When the reaction MoH(C5H5)2* + H2 → MoH2(C5H5)2* + H* (with that H on an atom that held the fragment, and then MoC10H12 leaves to the gas) on amorphous SiO<sub>2</sub> with 4.1 OH per nm² after the reaction O-H* + MoCp2H2 → O-MoH(C<sub>5</sub>H<sub>5</sub>)<sub>2</sub>* + H<sub>2</sub> (1.45 nm² cell, gas at 10 Pa) is calculated with transition-state theory on rev-vdW-DF2//r²SCAN+rVV10 (remark: not checked against measurements; one patch of a glass that a learned potential made; the precursor's own reaction is doubtful; the slab has a lower form), the −k<sub>B</sub> d ln k<sub>des</sub>/d(1/T) of the gaseous product at 250 °C is 1.00 eV and the log10(k<sub>des</sub>/s⁻¹) of the gaseous product at 250 °C is 9.0.
We ran transition-state theory on r²SCAN+rVV10 on bis(ethylcyclopentadienyl)ruthenium adsorbed on a full inhibitor layer of phenylphosphonic acid (bound by PhPO3H2 → PC6H6O3* + ½ H2; 1.9 per nm²), less one molecule per cell, on bare Ru(0001) (1.57 nm² cell) (remark: not checked against measurements; with estimated vibrations) and found that its Arrhenius activation energy of molecular desorption at 250 °C is 1.69 eV, its log10 of the frequency factor for molecular desorption in s⁻¹ at 250 °C is 18.5, its log10 of the first-order rate constant for molecular desorption in s⁻¹ at 150 °C is -1.7, its log10 of the first-order rate constant for molecular desorption in s⁻¹ at 250 °C is 2.2 and its log10 of the first-order rate constant for molecular desorption in s⁻¹ at 350 °C is 4.8.
We ran transition-state theory on optB88-vdW//r²SCAN+rVV10 on the reaction [C6H6N]* + Ru(tmm)(CO)3 → [C6H6N]Ru(tmm)(CO)2* + CO (Ru(tmm)(CO)3 = tricarbonyl(trimethylenemethane)ruthenium) at a full inhibitor layer of aniline (bound by aniline → C6H6N* + H*; 2.7 per nm²), less one molecule per cell, on bare amorphous Al<sub>2</sub>O<sub>3</sub> substrate (1.11 nm² cell, gas at 10 Pa) (remark: not checked against measurements; from a constrained structure, not a true saddle; one patch of a glass that a learned potential made; with estimated vibrations) and found that its log10 of the surface reaction rate constant relative to the adsorbed state, k in s⁻¹, T = 250 °C is -11.0.
When the reaction [C6H6N]* + GaCl3 → Cl* + [C6H6N]GaCl2 at a full inhibitor layer of aniline (bound by aniline → C6H6N* + ½ H2; 4.5 per nm²) on clean TiN(100) surface (1.78 nm² cell) is calculated with r²SCAN+rVV10 (remark: an unconfirmed saddle), the Bader partial charge on the reacting Ti atom in the transition-state structure is 1.91 e, the Bader partial charge on the reacting N atom in the transition-state structure is -1.28 e, the Bader partial charge on the reacting Ga atom in the transition-state structure is 1.58 e and the Bader partial charge on the reacting Cl atom in the transition-state structure is -0.64 e.
When the reaction Ru(cymene)(chd) → Ru(chd)* + cymene* (Ru(cymene)(chd) = (1,3-cyclohexadiene)(p-cymene)ruthenium) on bare (110) face of molybdenum (1.12 nm² cell) is calculated with r²SCAN+rVV10 (remark: this method missed its lab check on barriers; a higher saddle may lie on the way; crowded by its periodic images), the E<sub>TS</sub> − E(separated reactants) is -2.70 eV.
We ran transition-state theory on rev-vdW-DF2//r²SCAN+rVV10 on the reaction [C4H9S]* + MoCl5 → Cl* + [C4H9S]MoCl4 at a full inhibitor layer of butanethiol (bound by BuSH + OH* → C4H9S* + H2O; 5.7 per nm²) on native oxide of Co metal (wurtzite CoO(0001) model, 5.7 bridging OH groups per nm²) (1.40 nm² cell, gas at 10 Pa) (remark: not checked against measurements; from a constrained structure, not a true saddle; in the adsorbed product the ligand only bridges to the surface; its electronic state is in doubt; other bonds change too; the separated products may be too high; the top may be a constrained point on the way into the layer; this method nearly closes the oxide's gap; with estimated vibrations) and found that its log₁₀ of the net reaction rate per surface site (s⁻¹) at 250 °C, side reactions ignored is -19.8, its log₁₀ of the net reaction rate per surface site (s⁻¹) at 400 °C, side reactions ignored is -15.5 and its log₁₀ of the net reaction rate per surface site (s⁻¹) at 550 °C, side reactions ignored is -12.8.
We ran transition-state theory on rev-vdW-DF2//r²SCAN+rVV10 on TiBr4 adsorbed on a full inhibitor layer of butanethiol (bound by BuSH → C4H9S* + ½ H2; 6.1 per nm²), less one molecule per cell, on bare Cu(111) (1.48 nm² cell, gas at 10 Pa) (remark: not checked against measurements; with estimated vibrations) and found that its common logarithm of the fraction of sites occupied by the intact molecule at equilibrium at 400 °C, disregarding reactions is -8.5.
When the reaction HfCp(NMe2)3 → C11H22HfN3* + H* (by C-H scission; HfCp(NMe2)3 = (cyclopentadienyl)tris(dimethylamido)hafnium) on bare W-terminated WC(0001) (0.88 nm² cell) is calculated with r²SCAN+rVV10 (remark: not checked against measurements), the reaction energy to the adsorbed products, relative to the separated reactants is -5.01 eV.
We ran transition-state theory on optB88-vdW//r²SCAN+rVV10 on bis(cyclopentadienyl)dihydridomolybdenum adsorbed on a full inhibitor layer of aniline (bound by aniline → C6H6N* + ½ H2; 2.7 per nm²), less one molecule per cell, on bare W(110) (1.48 nm² cell, gas at 10 Pa) (remark: not checked against measurements; with estimated vibrations) and found that its common logarithm of the fraction of sites occupied by the intact molecule at equilibrium at 250 °C, disregarding reactions is 0.0.
When the reaction O-H* + HfCp(NMe2)3 → O-Hf(C5H5)(NMe2)2* + HNMe2 (HfCp(NMe2)3 = (cyclopentadienyl)tris(dimethylamido)hafnium) at a full inhibitor layer of trimethoxy(phenyl)silane (bound by SiPh(OMe)3 + H* → SiC8H11O2* + CH4O; 2.5 per nm²) on amorphous HfO2 with 6.7 OH per nm² (1.19 nm² cell, gas at 10 Pa) is calculated with transition-state theory on optB88-vdW//r²SCAN+rVV10 (remark: not checked against measurements; a structure isn't fully relaxed; from a constrained structure, not a true saddle; one patch of a glass that a learned potential made; the final products' energy is unknown; with estimated vibrations), the log₁₀ of the net reaction rate per surface site (s⁻¹) at 150 °C, side reactions ignored is -68.5, the log₁₀ of the net reaction rate per surface site (s⁻¹) at 250 °C, side reactions ignored is -56.8 and the log₁₀ of the net reaction rate per surface site (s⁻¹) at 350 °C, side reactions ignored is -48.8.
We ran r²SCAN+rVV10 on SiCl4 adsorbed on Si<sub>0.5</sub>Ge<sub>0.5</sub>(100)-(2×1) slab with one H adsorbed on each atom of the surface dimers (1.22 nm² cell) (remark: one random arrangement of the alloy) and found that its change in the cell's dipole moment on adsorption (positive if its positive end points outward) is 0.02 e Å, its zero-point correction to the adsorption energy, ΔE<sub>ZPE</sub> is 0.01 eV and its entropy of adsorption in the harmonic approximation at 250 °C and 1 bar is -145 J/(mol K).
We ran transition-state theory on r²SCAN+rVV10 on the reaction Ru(tmm)(CO)3 → RuC7H6O3* (in which the surface's O-H bond parts; Ru(tmm)(CO)3 = tricarbonyl(trimethylenemethane)ruthenium) at a full inhibitor layer of aniline (bound by aniline + OH* → C6H6N* + H2O; 3.3 per nm²), less one molecule per cell, on La<sub>2</sub>O<sub>3</sub>(0001) (hexagonal, hydroxylated, 10.0 OH/nm²) (1.20 nm² cell, gas at 10 Pa) (remark: not checked against measurements; the slab has a lower form; the surface has many forms, and lower ones may exist; with estimated vibrations) and found that its Arrhenius activation energy of the surface reaction starting from the adsorbed state at 250 °C is 0.98 eV, its log10(A / s⁻¹) for the reaction from the adsorbed state at 250 °C is 12.4, its log10 of the surface reaction rate constant relative to the adsorbed state, k in s⁻¹, T = 250 °C is 3.0 and its log10(forward TOF / s⁻¹) at 250 °C, without the back reaction is -3.7.
We ran r²SCAN+rVV10 on bis(ethylbenzene)molybdenum adsorbed on 4H-SiC(0001), with one OH on each top Si atom (0.98 nm² cell) (remark: an electron probably moves on adsorption; on the hexagonally stacked one of this polytype's two terraces) and found that its change in the cell's dipole moment on adsorption (positive if its positive end points outward) is 0.04 e Å, its zero-point correction to the adsorption energy, ΔE<sub>ZPE</sub> is 0.03 eV and its entropy of adsorption in the harmonic approximation at 250 °C and 1 bar is -196 J/(mol K).
We ran transition-state theory on rev-vdW-DF2//r²SCAN+rVV10 on the reaction Hf(NMe2)4 → C8H23HfN4* + H* (by C-H scission; Hf(NMe2)4 = tetrakis(dimethylamido)hafnium) at a full inhibitor layer of aniline (bound by aniline → C6H6N* + H*; 4.5 per nm²), less one molecule per cell, on bare (001) face of TiSi<sub>2</sub> in the C54 structure (Strukturbericht notation) (1.57 nm² cell, gas at 10 Pa) (remark: not checked against measurements; other bonds change too; the inhibitors move aside, over an unknown barrier; the slab has a lower form; with estimated vibrations) and found that its log10 of the surface reaction rate constant relative to the adsorbed state, k in s⁻¹, T = 250 °C is -9.8.
When the reaction Ru(EtCp)(NC4H4) → Ru(NC4H4)* + EtCp* (Ru(EtCp)(NC4H4) = (ethylcyclopentadienyl)(pyrrolyl)ruthenium) on distorted bare cubic TaN(100) surface (1.54 nm² cell, gas at 10 Pa) is calculated with transition-state theory on optB88-vdW//r²SCAN+rVV10 (remark: r2SCAN+rVV10 missed its lab check on sticking probabilities; a higher saddle may lie on the way; a structure isn't fully relaxed; crowded by its periodic images; its electronic state is in doubt; the adsorbed molecule has a nearly broken bond; the ideal slab's distortion is peculiar to this cell; the product can fall back, so it assumes a further step that takes 1 s; with estimated vibrations), the log₁₀ of the net reaction rate per surface site (s⁻¹) at 150 °C, side reactions ignored is -6.0, the log₁₀ of the net reaction rate per surface site (s⁻¹) at 250 °C, side reactions ignored is -4.9, the log₁₀ of the net reaction rate per surface site (s⁻¹) at 350 °C, side reactions ignored is -4.1 and the log₁₀ of the net reaction rate per surface site (s⁻¹) at 450 °C, side reactions ignored is -3.5.
When tetrakis(dimethylamido)hafnium adsorbed on hydroxylated rutile SnO<sub>2</sub>(110) (4.7 terminal and 4.7 bridging OH per nm²) (1.29 nm² cell) is calculated with optB88-vdW//r²SCAN+rVV10 (remark: not checked against measurements; a lower, reacted state exists; an electron probably moves on adsorption; sensitive to the slab's thickness), the E<sub>ads</sub> of the molecule (negative = bound) is -1.66 eV.
When the reaction C4H7O* + H2O → butanal + OH* at a full inhibitor layer of butanal (bound by butanal → C4H7O* + ½ H2; 6.1 per nm²) on bare (0001) face of cobalt (1.47 nm² cell) is calculated with rev-vdW-DF2//r²SCAN+rVV10 (remark: r2SCAN+rVV10 missed its lab check on layers' densities and losses), the reaction energy to the adsorbed products, relative to the separated reactants is 0.81 eV and the E(separated products) − E(separated reactants), with the surface annealed is 0.40 eV.